At the r2SCAN meta-GGA level, the neutral indium vacancy (VIn) (site 2 of 2) in Sc3In2AlN6 [#99] (supercell size: 48 atoms) shows a cell spin magnetic moment of 3 μ_B and a maximum site-projected spin moment of 0.284 μ_B.

According to DFT-LDA, a scandium substitutional on molybdenum (ScMo) in ordered W0.5Mo0.5Te2 [#187] (on 1 of 4 sublattice sites) (remark: doubtful) has a cell spin magnetic moment of 0.030 μ_B and a maximum site-projected spin moment of 0.006 μ_B.

According to PBEsol+D3, a nitrogen substitutional on oxygen (NO) in Bi2O2Se [#139] (on 1 of 10 sublattice sites) (remark: doubtful) has a cell spin magnetic moment of 0.952 μ_B.

According to GGA-PBEsol, the neutral tellurium vacancy (VTe) (next to 3 Mn and 3 Sb) in a sheet of MnBiSbTe4 (supercell size: 28 atoms) (remark: doubtful: the moment doesn't fit the electron count, so bands are partly filled on this k-mesh) has a cell spin magnetic moment of 19.56 μ_B and a maximum site-projected spin moment of 4.015 μ_B.